MnRuFeGa (R3m), neutral Ga vacancy, 32-atom cell by PBEsol+DMFT → maximum dynamically screened moment of a d shell in the paramagnetic state 2.822 μB, maximum instantaneous local moment of a d shell 3.158 μB
MgMnBi2S4Cl2 (C2/m), neutral Bi vacancy, 30-atom cell by PBEsol+DMFT (remark: not the ground state) → maximum dynamically screened moment of a d shell in the paramagnetic state 4.611 μB, maximum instantaneous local moment of a d shell 4.656 μB
tetragonal CoSn2 (I4/mcm, no. 140) by PBEsol+DMFT → maximum dynamically screened moment of a d shell in the paramagnetic state 0.180 μB, maximum instantaneous local moment of a d shell 1.392 μB
hexagonal Fe2Ge (P-62m, no. 189), (10-10)-oriented surface, 11.4 Å slab by PBEsol+DMFT → maximum dynamically screened moment of a d shell in the paramagnetic state 2.333 μB, maximum instantaneous local moment of a d shell 2.611 μB
orthorhombic SrRh2SiGe (Cmme, no. 67), As_Si, 1 of 6 replaced by PBEsol+DMFT → maximum dynamically screened moment of a d shell in the paramagnetic state 0.072 μB, maximum instantaneous local moment of a d shell 1.145 μB
Heusler MnRu2Ga (Fm-3m), (110) surface, 8.4 Å film by PBEsol+DMFT (remark: not the ground state) → maximum dynamically screened moment of a d shell in the paramagnetic state 3.602 μB, maximum instantaneous local moment of a d shell 3.768 μB
tetragonal LaCoIrGe2 (I-4m2, no. 119), (100)-oriented surface, 4.1 Å slab by PBEsol+DMFT → maximum dynamically screened moment of a d shell in the paramagnetic state 0.432 μB, maximum instantaneous local moment of a d shell 1.471 μB, quasiparticle mass enhancement factor m*/m_b 1.365
tetragonal TiPd2Sn (I4/mmm, no. 139), (100)-oriented surface, 4.3 Å slab by PBEsol+DMFT → maximum dynamically screened moment of a d shell in the paramagnetic state 0.393 μB, maximum instantaneous local moment of a d shell 1.676 μB, quasiparticle mass enhancement factor m*/m_b 1.291
Co2PtNi6 (C2/m) by PBEsol+DMFT → maximum dynamically screened moment of a d shell in the paramagnetic state 1.265 μB, maximum instantaneous local moment of a d shell 1.755 μB, quasiparticle mass enhancement factor m*/m_b 2.566
tetragonal RuIr2Co (I-4m2, no. 119) by PBEsol+DMFT → maximum dynamically screened moment of a d shell in the paramagnetic state 0.405 μB, maximum instantaneous local moment of a d shell 1.563 μB
bcc Au, Co_Au, 3.12% Co substitution by PBEsol+DMFT → maximum dynamically screened moment of a d shell in the paramagnetic state 1.908 μB, maximum instantaneous local moment of a d shell 1.988 μB
CsCl-type NiAl by PBEsol+DMFT → maximum dynamically screened moment of a d shell in the paramagnetic state 0.049 μB, maximum instantaneous local moment of a d shell 0.930 μB
Fe4Pd4Ni (I4/mmm) by PBEsol+DMFT → maximum dynamically screened moment of a d shell in the paramagnetic state 2.697 μB, maximum instantaneous local moment of a d shell 2.876 μB
HgRhF6 (R-3), neutral Hg interstitial, 32-atom cell by PBEsol+DMFT (remark: doubtful: the result may have an error that comes from the set-up or the analysis) → maximum dynamically screened moment of a d shell in the paramagnetic state 0.024 μB, maximum instantaneous local moment of a d shell 0.875 μB
CrAl3, (0001)-cut slab, approximately 9 Å thick, with Zn on the outermost Al sites by PBEsol+DMFT → maximum dynamically screened moment of a d shell in the paramagnetic state 4.069 μB, maximum instantaneous local moment of a d shell 4.185 μB
tetragonal RhCo2Ni2Al5 (P4/mmm, no. 123) by PBEsol+DMFT → maximum dynamically screened moment of a d shell in the paramagnetic state 0.205 μB, maximum instantaneous local moment of a d shell 1.329 μB, quasiparticle mass enhancement factor m*/m_b 1.331
tetragonal Hf4Co2CuRh (P4/mmm, no. 123) by PBEsol+DMFT → maximum dynamically screened moment of a d shell in the paramagnetic state 0.606 μB, maximum instantaneous local moment of a d shell 1.542 μB, quasiparticle mass enhancement factor m*/m_b 1.484
monoclinic Fe3Ni (P2/m, no. 10), Co_Fe (8-fold site), 16.7% Co substitution by PBEsol+DMFT → maximum dynamically screened moment of a d shell in the paramagnetic state 2.199 μB, maximum instantaneous local moment of a d shell 2.567 μB
hexagonal Sc3Rh2In3 (P-62m, no. 189) by PBEsol+DMFT → maximum dynamically screened moment of a d shell in the paramagnetic state 0.041 μB, maximum instantaneous local moment of a d shell 1.168 μB, quasiparticle mass enhancement factor m*/m_b 1.028
V2NAs (P63/mmc) by PBEsol+DMFT → maximum dynamically screened moment of a d shell in the paramagnetic state 0.342 μB, maximum instantaneous local moment of a d shell 1.848 μB
tetragonal Ta2Co (I4/mcm, no. 140) by PBEsol+DMFT → maximum dynamically screened moment of a d shell in the paramagnetic state 0.077 μB, maximum instantaneous local moment of a d shell 1.435 μB
orthorhombic PtFe (Pmma, no. 51) by PBEsol+DMFT → maximum dynamically screened moment of a d shell in the paramagnetic state 2.480 μB, maximum instantaneous local moment of a d shell 2.760 μB
trigonal Zr6FeSi2 (P31m, no. 157), neutral Fe_Si, 27-atom supercell by PBEsol+DMFT → maximum dynamically screened moment of a d shell in the paramagnetic state 0.448 μB, maximum instantaneous local moment of a d shell 1.869 μB
trigonal Ta2VO6 (P-31m, no. 162), neutral vanadium self-interstitial, 27-atom supercell by PBEsol+DMFT → maximum dynamically screened moment of a d shell in the paramagnetic state 2.881 μB, maximum instantaneous local moment of a d shell 2.981 μB
tetragonal PdNi4Cu4 (I4/mmm, no. 139) by PBEsol+DMFT → maximum dynamically screened moment of a d shell in the paramagnetic state 0.330 μB, maximum instantaneous local moment of a d shell 1.012 μB, quasiparticle mass enhancement factor m*/m_b 2.232
orthorhombic Co5B2Si (Fmmm, no. 69), Pt_Co (3-fold site), 1 of 20 replaced by PBEsol+DMFT → maximum dynamically screened moment of a d shell in the paramagnetic state 0.415 μB, maximum instantaneous local moment of a d shell 1.465 μB
L10 CoPt, Mg_Pt, 1 of 16 replaced by PBEsol+DMFT → maximum dynamically screened moment of a d shell in the paramagnetic state 1.400 μB, maximum instantaneous local moment of a d shell 1.844 μB
V3AsN (Cmcm) by PBEsol+DMFT → maximum dynamically screened moment of a d shell in the paramagnetic state 0.278 μB, maximum instantaneous local moment of a d shell 1.863 μB, quasiparticle mass enhancement factor m*/m_b 1.365
tetragonal MnCo5Ga2 (I4/mmm, no. 139) by PBEsol+DMFT → maximum dynamically screened moment of a d shell in the paramagnetic state 3.224 μB, maximum instantaneous local moment of a d shell 3.461 μB
MgFe3O4 (Pm-3m) by PBEsol+DMFT → maximum dynamically screened moment of a d shell in the paramagnetic state 3.843 μB, maximum instantaneous local moment of a d shell 3.863 μB
YRuO3 (Pnma) by PBEsol+DMFT → maximum dynamically screened moment of a d shell in the paramagnetic state 0.820 μB, maximum instantaneous local moment of a d shell 1.417 μB
orthorhombic CuGeO3 (Pmma), Fe substituting for Ge, 1 in 6 by PBEsol+DMFT (remark: not the ground state) → maximum dynamically screened moment of a d shell in the paramagnetic state 4.383 μB, maximum instantaneous local moment of a d shell 4.460 μB